Q: What does DFT-r2SCAN give for Sn substituting for Al in ZnAl2Se4 in I41/amd (1 in 8)?
A: The lattice constant a is 7.556 Å, the lattice constant c is 10.69 Å, the mean distance from the doped site to its 6 nearest neighbours is 2.764 Å and the change in volume per atom is 2.718 %.

Q: What does DFT-r2SCAN give for Zn2Si2PAs3 in C2?
A: The lattice constant a is 12.11 Å, the lattice constant b is 5.557 Å and the lattice constant c is 5.537 Å.

Task: estimate the DFT-r2SCAN result for Pt substituting for Fe (Pt_Fe) in L12 FePd₃ (1 in 8).
Answer: lattice constant a 3.868 Å, mean distance from the doped site to its 12 nearest neighbours 2.772 Å and change in volume per atom 0.537 %

Task: estimate the DFT-r2SCAN result for Sb substituting for Au in L12 AuCu3 in Pm-3m (1 in 8).
Answer: lattice constant a 3.751 Å, mean distance from the doped site to its 12 nearest neighbours 2.684 Å and change in volume per atom 1.408 %